Computed values

4H-carborundum, Au_C, 4H, hex. C site, net charge +1, 1E+20 defects/cc, excl. free-carrier scattering, orientation avg. | r²SCAN + T-matrix and Boltzmann transport (remark: this method missed its lab check on dopants that give free carriers; the defect's scattering is probably a little low) | κ_lat at room temperature with boundary scattering (L = 20 nm) 21.7 W/mK | κ_lat at room temperature with boundary scattering (L = 100 nm) 39.9 W/mK | κ_lat at room temperature with boundary scattering (L = 1000 nm) 55.4 W/mK